With r2SCAN+rVV10, we obtain for a Si atom (bonded to N and 3 C; one of 2 alike) of intact adsorbed SiMe3(NHSiMe3) on (-111)-oriented monoclinic HfO2 after surface hydroxylation (2.3 × 10¹⁴ terminal and 2.3 × 10¹⁴ bridging OH groups/cm²) (surface concentration Γ = 0.76 nm⁻²) a Si-N bond distance of 1.81 Å, a smallest bonded Si–C distance of 1.87 Å, a length of the longest silicon–carbon bond of 1.88 Å and a height relative to the topmost heavy atom of the surface before adsorption of 1.8 Å.

With DFT-PBEsol, we obtain for Ruddlesden-Popper Ca3Hf2O7 ((001) film at 0% biaxial strain, space group Cmc21) (remark: not checked against measurements) a ΔE_strain relative to the unstrained structure of 27.0 meV per formula unit and an average in-plane stress (tensile positive) of -0.1 GPa.

Calculations on the recoil ejection of Cl from the surface of initially bare Si(100), with buckled dimers (p(2×2)), then modified (added Cl: 5.1 per nm²) (kick along the outward normal to the Cl atom, which has 1 Cl-Si bond to the surface and is outermost, 1.18 nm² cell at 0 K) with HSE06 on r2SCAN geometries (remark: the same calculation in r2SCAN missed its lab check on differences between elements' cohesive energies) yield a ΔE for removal of neutral Cl to infinity (all atoms frozen) of 4.07 eV.

With hybrid DFT (HSE06), we obtain for polar orthorhombic (Pca21) Hf0.5Zr0.5O2 with Sc on 3.12% of the cation sites and P on 3.12% of the cation sites (mechanically free, single Hf15Zr15ScPO64 SQS, monodomain, long axis as 1, polarization as 3, sign of P taken from the fluorite reference) (remark: not checked against measurements) a piezoelectric coefficient d33 of -1.2 pm/V, a piezoelectric coefficient d31 of -5.5 pm/V, a piezoelectric coefficient d32 of -2.2 pm/V, a piezoelectric coefficient d15 of -4.2 pm/V, a piezoelectric coefficient d24 of 6.3 pm/V and a d33,f of a substrate-clamped film along the c axis of -3.42 pm/V.

With PBEsol ΔSCF on r2SCAN+rVV10 geometries, we obtain for a Hf atom (in Cl2Hf; bonded to 2 Cl, and to N of the surface) of the adsorbed product of the step HfCl3* → HfCl2* + Cl* (earlier: HfCl4 dissociates at its bond to Cl) on clean TiN(100) slab (surface concentration Γ = 0.86 nm⁻²) (remark: not checked against measurements; the product may have lower forms; less sure for a transition metal in a compound) a Hf 4f7/2 BE shift from Hf with 4 bonded Cl neighbors in HfCl4 vapor (WF of the adsorbate-free surface added) of -5.95 eV.

With binary-encounter-Bethe (BEB) theory on Hartree-Fock orbitals with an ωB97M-V threshold, we obtain for gaseous MoF3Cl (name: chlorotrifluoromolybdenum) (remark: not checked against measurements; Hartree-Fock's electronic state may differ from DFT's) a total electron-impact ionization cross section Q_ion(10 eV) of 0.0202 Å², a total electron-impact ionization cross section Q_ion(12 eV) of 0.234 Å², a total electron-impact ionization cross section Q_ion(15 eV) of 0.660 Å², a total electron-impact ionization cross section Q_ion(20 eV) of 2.02 Å², a total electron-impact ionization cross section Q_ion(30 eV) of 4.95 Å² and a total electron-impact ionization cross section Q_ion(50 eV) of 7.87 Å².

Calculations on single Ni atom on freestanding GaS monolayer with one S vacancy in the top S layer (at its adsorption site for approach from above, sheet supercell of 63 atoms) with r2SCAN+rVV10 yield an E_HOMO vs. vacuum level on the side with the atom of -6.22 eV and a LUMO level, with the atom-side vacuum level as zero of -3.91 eV.

Calculations on W on the Ga site in monoclinic gallium sesquioxide (4i lattice site, nearest-neighbour shell of 6 O atoms, mean separation 2.00 Å) with DD-RSH-CAM yield a nearest-neighbour W–O distance, charge state 0 of 2.07 Å and an off-center distance of the W dopant, charge state 0 of 0.04 Å.

Calculations on an O atom (bonded to 3 In and 1 Zn; 2.73 Å from the defect) at an O vacancy holding one H (charge -1; as H on metal; the missing O was bonded to 2 In and 1 Zn; nearest metals Zn at 1.8 Å, In at 2.1 Å, In at 2.3 Å, In at 3.3 Å and In at 3.4 Å) in amorphous In-Ga-Zn oxide (In:Ga:Zn = 2:1:3) with DFT (r2SCAN) (remark: such values missed their lab check; a learned potential made the glass; metals trap two of the electrons, and in HSE06 such forms are almost never as stable as charge +1; includes a lasting rearrangement of the glass) yield a ¹⁷O quadrupole coupling C_Q (eQV_zz/h) of 1.86 MHz and an asymmetry parameter η of the electric field gradient tensor of 0.67.

Calculations on an O atom (bonded to 2 In and 2 Ga; 2.93 Å from the defect) at an O vacancy (charge +2; the missing O was bonded to 2 In and 2 Ga; nearest metals Ga at 2.2 Å, In at 2.6 Å, In at 2.7 Å, Ga at 2.7 Å and Ga at 3.4 Å) in amorphous indium-gallium oxide (2:1 In:Ga) with LAK on r2SCAN geometries (remark: such values missed their lab check; a learned potential made the glass) yield a ¹⁷O quadrupole coupling C_Q (eQV_zz/h) of -2.83 MHz.

With DFT (r2SCAN), we obtain for an O atom (bonded to 2 In and 1 Ga; 2.79 Å from the defect) at an O vacancy holding one H (charge +1; as H on metal; the missing O was bonded to 2 In, 1 Ga and 1 Zn; nearest metals In at 2.1 Å, Zn at 2.2 Å, In at 2.2 Å, Ga at 2.5 Å and Zn at 3.0 Å) in amorphous In-Ga-Zn oxide (In:Ga:Zn = 2:1:1) (remark: such values missed their lab check; a learned potential made the glass) a ¹⁷O quadrupole coupling C_Q (eQV_zz/h) of 4.16 MHz and an asymmetry parameter η of the electric field gradient tensor of 0.35.

Calculations on the gas-phase reaction RhCl(CO)2 + NH3 → Rh(NH2)(CO)2 + HCl with ωB97M-V//PBE0-D3(BJ) (remark: not checked against measurements) yield a molar enthalpy of reaction, Δ_rH_m, at 298 K of 89.6 kJ/mol, a ΔrG (298 K, 1 bar) of 91 kJ/mol, a ΔrG (500 K, 1 bar) of 92 kJ/mol and a ΔrG (700 K, 1 bar) of 92 kJ/mol.